Calculated properties

## amorphous In-Zn oxide (In:Zn = 1:2), 19 non-hydroxyl O atoms (those within 4 Å of the defect) at an O vacancy holding two H (charge +2; as one H on metal and a hydroxyl; the missing O was bonded to 1 In and 3 Zn; nearest metals Zn at 1.9 Å, Zn at 2.0 Å, In at 2.2 Å, Zn at 2.2 Å and Zn at 2.8 Å)
DFT (r2SCAN) results
remark: not checked against measurements; a learned potential made the glass; without the cell's charged background, about 0.2 eV higher per unit of positive charge
initial-state contribution to the mean oxygen 1s binding-energy shift from the same atoms in the absence of the defect: 0.09 eV

## amorphous indium zinc oxide with an atomic In:Zn ratio of 1:5, 11 O atoms (those within 4 Å of the defect) at an O vacancy (charge +2; the missing O was bonded to 4 Zn; nearest metals Zn at 1.9 Å, Zn at 1.9 Å, Zn at 2.1 Å, Zn at 2.3 Å and Zn at 3.4 Å)
DFT (r2SCAN) results
remark: not checked against measurements; a learned potential made the glass; includes a lasting rearrangement of the glass; without the cell's charged background, about 0.2 eV higher per unit of positive charge
initial-state contribution to the mean oxygen 1s binding-energy shift from the same atoms in the absence of the defect: 0.21 eV

## am-Ga2O3, 14 O atoms (those within 4 Å of the defect) at an O vacancy holding one H (charge +1; as H on metal; the missing O was bonded to 3 Ga; nearest metals Ga at 1.9 Å, Ga at 2.2 Å, Ga at 2.6 Å, Ga at 2.7 Å and Ga at 2.9 Å)
DFT (r2SCAN) results
remark: not checked against measurements; a learned potential made the glass; without the cell's charged background, about 0.2 eV higher per unit of positive charge
initial-state contribution to the mean oxygen 1s binding-energy shift from the same atoms in the absence of the defect: 0.16 eV

## amorphous Ga-Zn oxide (Ga:Zn = 5:1), 12 O atoms (those within 4 Å of the defect) at an O vacancy holding one H (charge +1; as H on metal; the missing O was bonded to 3 Ga; nearest metals Ga at 1.6 Å, Ga at 2.0 Å, Ga at 3.0 Å, Ga at 3.1 Å and Zn at 3.3 Å)
DFT (r2SCAN) results
remark: not checked against measurements; a learned potential made the glass; includes a lasting rearrangement of the glass; without the cell's charged background, about 0.2 eV higher per unit of positive charge
initial-state contribution to the mean oxygen 1s binding-energy shift from the same atoms in the absence of the defect: -0.08 eV

## a-In–Ga–Zn–O with cation ratio In:Ga:Zn = 1:3:6, 13 O atoms (those within 4 Å of the defect) at an O vacancy (charge 0; the missing O was bonded to 2 Ga and 1 Zn; nearest metals Ga at 1.0 Å, Ga at 2.0 Å, Zn at 2.4 Å, Zn at 3.1 Å and Zn at 3.6 Å)
DFT (r2SCAN) results
remark: not checked against measurements; a learned potential made the glass
initial-state contribution to the mean oxygen 1s binding-energy shift from the same atoms in the absence of the defect: -0.06 eV

## amorphous In-Zn oxide (In:Zn = 5:1), 12 O atoms (those within 4 Å of the defect) at an O vacancy (charge +2; the missing O was bonded to 4 In; nearest metals In at 2.1 Å, In at 2.4 Å, In at 2.6 Å, In at 3.1 Å and In at 3.1 Å)
DFT (r2SCAN) results
remark: not checked against measurements; a learned potential made the glass; without the cell's charged background, about 0.2 eV higher per unit of positive charge
initial-state contribution to the mean oxygen 1s binding-energy shift from the same atoms in the absence of the defect: 0.30 eV

## amorphous In-Ga-Zn oxide (In:Ga:Zn = 3:1:2), 12 O atoms (those within 4 Å of the defect) at interstitial H (charge -1; as H on metal; nearest metals Zn at 1.7 Å, In at 1.9 Å, In at 2.2 Å, In at 2.8 Å and In at 3.2 Å)
DFT (r2SCAN) results
remark: not checked against measurements; a learned potential made the glass; usually not the lowest form at this charge; without the cell's charged background, about 0.2 eV higher per unit of positive charge
initial-state contribution to the mean oxygen 1s binding-energy shift from the same atoms in the absence of the defect: -0.05 eV

## amorphous In-Ga-Zn oxide (In:Ga:Zn = 2:3:1), 13 O atoms (those within 4 Å of the defect) at an O vacancy holding one H (charge -1; as H on metal; the missing O was bonded to 1 In, 1 Ga and 1 Zn; nearest metals In at 1.8 Å, Zn at 2.1 Å, Ga at 2.3 Å, In at 3.2 Å and In at 3.3 Å)
DFT (r2SCAN) results
remark: not checked against measurements; a learned potential made the glass; it may ionize in a larger cell; metals trap two of the electrons, and in HSE06 such forms are almost never as stable as charge +1; includes a lasting rearrangement of the glass; without the cell's charged background, about 0.2 eV higher per unit of positive charge
initial-state contribution to the mean oxygen 1s binding-energy shift from the same atoms in the absence of the defect: -0.21 eV